PBEsol ΔSCF on r²SCAN+rVV10 geometries run on α-cristobalite SiO2(101) surface with 4.9 single silanol groups per nm², C atom (in C6H18N3Zr; bonded to 3 H and N; one of 6 alike) of the adsorbed product of the step O-H* + Zr(NMe2)4 → O-Zr(NMe2)3* + HNMe2, θ = 0.61 nm⁻² (remark: its lab check passed, but had no case like this; the product may have lower forms) finished: C 1s binding energy (referenced to the vacuum level of the adsorbate-free surface, calibrated to one measured line) = 290.62 eV
r²SCAN+rVV10 run on bare ruthenium(0001), reaction Hf(MeCp)2Me(OMe) → C14H19HfO* + H* (by C-H scission; Hf(MeCp)2Me(OMe) = methoxo(methyl)bis(methylcyclopentadienyl)hafnium) at a full inhibitor layer of acetic acid (bound by AcOH → C2H3O2* + ½ H2; 7.6 per nm²), less one molecule per cell,, surface cell area 1.57 nm² finished: C–H distance of the forming or breaking bond in the activated complex = 1.90 Å, H–Ru distance of the forming or breaking bond in the activated complex = 1.86 Å, C–Ru distance of the forming or breaking bond in the activated complex = 3.38 Å
DFT-HSE06 run on baddeleyite-type HfO2, Co_i center, overall spin moment 2 μB when the defect charge is +1, 1 μB when it is 0, metastable arrangement when it is 0 (remark: such values missed their lab check) finished: E_rel (q = +1, from the q = 0 geometry) = 1.03 eV, Huang–Rhys factor S for relaxation in charge state +1 from the geometry of charge state 0 = 42, accepting-mode phonon energy ħΩ for charge state +1, along the +1/0 configuration coordinate = 19 meV, E_rel (q = 0, from the q = +1 geometry) = 1.00 eV, Huang–Rhys factor S for relaxation in charge state 0 from the geometry of charge state +1 = 37, accepting-mode phonon energy ħΩ for charge state 0, along the +1/0 configuration coordinate = 21 meV
DFT-HSE06 run on α-Al2O3, Au_i center, spin state with total moment 1 μB for defect charge 0 and 0 μB for defect charge -1 (remark: one charge is never the lowest (negative U)) finished: mass-weighted displacement ΔQ between charge states 0 and -1 = 5.38 amu^½ Å, peak atomic displacement for the 0/-1 charge-state pair = 0.60 Å
B2GP-PLYP-D3(BJ)//ωB97X-D3(BJ) run on dissociative electron capture by gaseous InFBr to give InF⁻ and atomic bromine (remark: not checked against measurements) finished: 0 K thermochemical threshold energy = 1.04 eV
DFT-r2SCAN run on amorphous InGaZnO4 cooled from the melt at 270 K/ps, In atom (with a share of the trapped electrons; neighbours O at 2.07, 2.07 and 2.14 Å; nearest metal In at 2.66 Å; 2.84 Å from the defect) at an O vacancy holding one H (charge -1; as H on metal; the missing O was bonded to 1 In, 1 Ga and 1 Zn; nearest metals Zn at 1.5 Å, Ga at 2.0 Å, In at 2.8 Å, In at 3.2 Å and Ga at 3.3 Å) (remark: not checked against measurements; a learned potential made the glass; it may ionize in a larger cell; metals trap two of the electrons, and in HSE06 such forms are almost never as stable as charge +1; without the cell's charged background, about 0.2 eV higher per unit of positive charge; with the core hole its sign may differ) finished: initial-state contribution to the In 1s binding energy shift from the average over In atoms in the defect-free film = -0.02 eV, In 1s binding energy shift in the initial-state approximation, relative to the same atom without the defect = 0.23 eV
LC-ωPBE-D3(BJ)/SMD//B3LYP-D4 run on aqueous oxidation of the Si-Si bond of SiH(GeH3)(SiH3)-SiH3 (a cluster model of SiGe) by peracetic acid, 3 additional explicit water molecules, 1 M etchant, single-step oxidation (remark: this method missed its lab check; the change with temperature is unreliable) finished: log10 of the Eyring rate constant per bond (s⁻¹) at 80 °C and 1 M etchant = -8.2
optB88-vdW//rev-vdW-DF2 run on the reaction Al(CH3)2* + MoF6* → Al(CH3)2F* + MoF5* on Mo(110) (remark: the same calculation in rev-vdW-DF2 missed its lab check; an adsorbed state has a lower form, perhaps behind a barrier; only an estimate, as no saddle converged; the top lies below the separated reactants or products) finished: activation barrier with respect to the separately adsorbed reactants = -0.45 eV
scalar-relativistic r²SCAN run on pair of neutral B and Re atoms in vacuum, lowest electronic state found, relative to the separated-atom limit (remark: not checked against measurements; lacks spin-orbit coupling, which matters here) finished: interaction energy at a separation of 1.3 Å = 5.085 eV, interaction energy at a separation of 1.4 Å = 0.991 eV, interaction energy at a separation of 1.5 Å = -1.493 eV, interaction energy at a separation of 1.6 Å = -2.905 eV
ωB97M-V//ωB97X-D3(BJ) run on the gas-phase dissociative electron attachment e⁻ + SnCl4(NH3) → SnCl4⁻ + NH3 (remark: not checked against measurements) finished: 0 K thermochemical threshold energy = -1.82 eV
rev-vdW-DF2//r²SCAN+rVV10 run on initially clean Si(111)-(2×2) adatom–rest-atom surface after adsorption of 10.4 H atoms per nm², removal of one surface atom as SiH3(g), 1.53 nm² supercell (remark: not checked against measurements; a rebuilt layer, which a real surface needn't reach; an upper bound) finished: E_rem, lowest value among the sites found, any ligands sourced from the surface = 3.07 eV
DFT-r2SCAN run on O vacancy holding two H in amorphous In-Ga-Zn oxide (In:Ga:Zn = 3:2:1), site-averaged (remark: a learned potential made the glass; not checked against measurements; the RPA puts such levels lower in energy) finished: trap depth Ec − Et (2+/0) = -0.87 eV, E_CBM − ε(+2/0), with any energy-lowering hop made in each charge state = -0.81 eV
ωB97M-V//ωB97X-D3(BJ) run on gas-phase dissociation InMe2(OSiH3)⁺ → InMe(OSiH3)⁺ + CH3 (remark: not checked against measurements) finished: dissociation energy D_0 = 0.61 eV
ωB97X-D3(BJ) run on gaseous SiH2(OtBu), name: (tert-butoxo)dihydridosilicon finished: r(Si-H) (center to ligand) = 1.490 Å, Si–O separation = 1.643 Å, angle H-Si-H = 110 °, smallest angle subtended at silicon by its hydrogen and oxygen neighbours = 106 °, maximum H–Si–O valence angle = 112 °
DFT-HSE06 run on single Cr atom adsorbed on a suspended 2H-MoTe2 monolayer finished: stable charge state at midgap Fermi level = 1 e, upper end of the range of stable charges = 1 e, lowest thermodynamically stable charge state = 0.00 e
r²SCAN+rVV10 run on bulk AlF3 (space group R-3c), etch reaction AlF3(s) + TMEDA(g) → AlF3(TMEDA)(g) (TMEDA = tetramethylethylenediamine) finished: overall reaction energy per atom removed = 1.12 eV
r²SCAN with HSE06 band edges run on rutile (TiO2), K on Ti's site, with the pure elements as reservoirs (remark: not converged with the cell's size; not checked against measurements) finished: formation energy ΔEf with the Fermi level at the center of the bandgap = 9.14 eV, most stable charge state with the Fermi level at midgap = -3 e
optB88-vdW//r²SCAN+rVV10 run on bare tungsten(110), tetrakis(dimethylamido)hafnium adsorbed on a full inhibitor layer of pyrrole (bound by pyrrole → C4H4N* + ½ H2; 4.7 per nm²), less one molecule per cell,, surface cell area 1.48 nm² (remark: not checked against measurements) finished: molecular E_ads, negative for exothermic adsorption = -1.32 eV
DFT-HSE06 run on V_Si near SiO2/4H-SiC on the polar (0001) and (000-1) faces, 0.7 Å into the 4H-SiC from interface 1, the Si face, (0001), of 4H-SiC against SiO2, at a site bonded to 3 C + 1 O (remark: one site in one model) finished: spin-only total magnetic moment of the supercell, charge state -4 = 0.00 μ_B, shortest C–C internuclear distance across the vacancy with defect charge q = -4 = 3.30 Å
DFT-HSE06 run on Si dangling bond (backed by two N and one O) with Sb in place of the Si near the interface of SiO2 on Si3N4, 0.7 Å into the a-Si3N4 from interface 2 (remark: one site in one model; the glass itself may hold the carrier; this method missed its lab check) finished: (-1/-2) charge transition level above the VBM of amorphous Si3N4 = 3.57 eV
PBEsol on r²SCAN geometries run on TiSi2 (space group Fddd, No. 70), Li_Si center (remark: not checked against measurements) finished: defect formation energy of dissolved Li, chemical potentials fixed by bulk Li and bulk Si = 1.84 eV
ωB97M-V//ωB97X-D3(BJ) run on gaseous VMe4, name: tetramethylvanadium (remark: not checked against measurements) finished: vertical ionisation energy (VIE) = 7.43 eV, adiabatic IP = 7.19 eV, vertical electron affinity (VEA) = 1.20 eV, EA_adiab = 1.68 eV, first VDE of the corresponding monoanion = 2.03 eV
r²SCAN-D4//ωB97X-D3(BJ) run on gas-phase dissociative electron attachment e⁻ + ZrCl3(NMe2) → ZrCl2(NMe2)⁻ + Cl (remark: not checked against measurements) finished: 0 K thermochemical threshold energy = 4.40 eV
r²SCAN+rVV10 run on tetragonal (P42/nmc) HfO2 with Si on 6.25% of the cation sites and Ce on 6.25% of the cation sites, stress-free, one quasi-random Hf28Si2Ce2O64 cell (remark: the tetragonal cell is distorted, and is tetragonal only on average) finished: Si effective coordination number = 4.0, d_mean(Si), bond length = 1.657 Å, Hf effective coordination number = 6.2, d_mean(Hf), bond length = 2.117 Å, Ce effective coordination number = 7.2, d_mean(Ce), bond length = 2.291 Å